Calculated properties

Task: estimate the r²SCAN result for tetragonal LiCaAl3N4 (I4_1/a, tetragonal).
Answer: volumetric mass density 3.07 g/cm³, E_compound − E_competing phases 11 meV atom⁻¹ and E_coh 5.13 eV atom⁻¹

Q: What does GGA-PBEsol give for tetragonal InThTe (P4/nmm, tetragonal)?
A: The volumetric mass density is 9.24 g/cm³ and the DOS(EF) is 0.52 per eV per atom.

Q: What does r2SCAN+rVV10 give for orthorhombic SrMgH2F2 (Cmc2_1, orthorhombic)?
A: The volumetric mass density is 3.27 g/cm³, the E_compound − E_competing phases is 24 meV atom⁻¹ and the E_coh is 3.97 eV atom⁻¹.

Q: What does r2SCAN+rVV10 give for tetragonal TlThI (P4/nmm, tetragonal)?
A: The volumetric mass density is 10.15 g/cm³, the E_coh is 3.93 eV atom⁻¹ and the DOS(EF) is 0.492 per eV per atom.

Q: What does r2SCAN+rVV10 give for rhombohedral BaAg4Te3 (R-3m, rhombohedral)?
A: The volumetric mass density is 6.96 g/cm³ and the E_coh is 3.36 eV atom⁻¹.

Q: What does vdW-DF-cx give for trigonal InGa3SeS3 (P3m1, trigonal)?
A: The volumetric mass density is 4.43 g/cm³.

Task: estimate the r²SCAN result for orthorhombic KBeNbO4 (Pna2_1, orthorhombic).
Answer: volumetric mass density 3.21 g/cm³, E_compound − E_competing phases 111 meV atom⁻¹ and E_coh 5.93 eV atom⁻¹

Q: What does GGA-PBE give for trigonal Li2Ni3Si (P-3m1, trigonal)?
A: The volumetric mass density is 5.63 g/cm³, the E_compound − E_competing phases is 26 meV atom⁻¹, the E_coh is 4.00 eV atom⁻¹ and the DOS(EF) is 0.70 per eV per atom.

Q: What does GGA-PBEsol give for trigonal La3MgTa5O18 (P321, trigonal)?
A: The volumetric mass density is 7.53 g/cm³.

Q: What does r²SCAN give for orthorhombic BaMgSn3 (Pnma, orthorhombic)?
A: The volumetric mass density is 5.48 g/cm³, the E_coh is 3.13 eV atom⁻¹ and the DOS(EF) is 0.291 per eV per atom.

Q: What does r²SCAN give for LuAgBe3S5 (R3m)?
A: The volumetric mass density is 4.48 g/cm³ and the E_coh is 4.60 eV atom⁻¹.

Q: What does r²SCAN give for tetragonal Ta22Cd5C22 (I4/mmm, tetragonal)?
A: The volumetric mass density is 13.29 g/cm³, the E_compound − E_competing phases is 36 meV atom⁻¹, the E_coh is 7.68 eV atom⁻¹ and the DOS(EF) is 0.31 per eV per atom.